Calculated properties

Ga6TeSe5 (P3m1) | r²SCAN+D3(BJ) | lattice constant a: 3.812 Å | cell length c: 24.27 Å
calcium lanthanum silver fluoride Ca2LaAgF8 (I4/mmm) | DFT-r2SCAN | lattice constant a: 5.569 Å | cell length c: 11.31 Å